Crystal & Space group & Case & Functional & Remark & Magnetic moment per atom [μB per atom] \\
\hline
Pd5Mn2Sb & I4/mmm, no. 139 & - & vdW-DF-cx & - & 0.00 \\
W2Re2Se5Te3 & P3m1, no. 156 & - & LDA & - & 0.00 \\
PtFe6Ni7 & P4/mmm, no. 123 & under 3 GPa & BEEF-vdW & - & 1.46 \\
LaYPt4Ni6 & Immm & spins alternating (010) planes & r2SCAN & doubtful & 0.00 \\
MnGe4S5 & I4, no. 79 & alternating spin-up and spin-down (001) planes & r2SCAN & - & 0.00 \\
Rh2Ni3 & Immm, no. 71 & - & r2SCAN & doubtful & 0.85 \\
KFeO3 & Pm-3m, no. 221 & parallel spins & PBEsol+SOC & - & 0.79 \\
Ba3Ta2CrO9 & P-3m1 & -2% uniaxial strain along [0001] & r²SCAN+rVV10 & - & 0.13 \\
Cr3Pt4Cu & P4/mmm, no. 123 & - & PBEsol & not the ground state; doubtful: a reported test of magnetic order or of stability may not show what is said of it & 0.17 \\
CoRhCl6 & R-3 & at 3 GPa & r2SCAN & - & 0.49 \\
PtPd2Ni6 & C2/m, no. 12 & - & BEEF-vdW & - & 0.56 \\
DyCuPb & P63mc, no. 186 & - & HSE12 & doubtful: the cell isn't fully relaxed & 1.56 \\
MnRu2Co3 & C2/m, no. 12 & with the lattice vectors of MnFe2Co3 & r2SCAN & - & 1.83 \\
Na2US3 & C2/m, no. 12 & - & r²SCAN+SOC & - & 0.31 \\
Ni4Sn & R-3m, no. 166 & with the lattice vectors of Cu4Sn & HSE06 & doubtful: the cell isn't fully relaxed & 0.74 \\
HfTiMoS6 & R3, no. 146 & - & HSE06 & - & 0.22 \\